{"compound": "La2Y2Ru", "space_group": "C2/m", "method": "r2SCAN meta-GGA", "average Bader charge of La [e]": 0.64, "average Bader charge of Y [e]": 0.59, "average Bader charge of Ru [e]": -2.47}
{"compound": "Al₂ZnIr₂MnTi₂", "space_group": "No. 115", "method": "r2SCAN meta-GGA", "elastic constant C11 [GPa]": 363, "elastic constant C12 [GPa]": 100, "elastic constant C13 [GPa]": 153, "elastic constant C33 [GPa]": 290, "elastic constant C44 [GPa]": 137, "elastic constant C66 [GPa]": 82.5}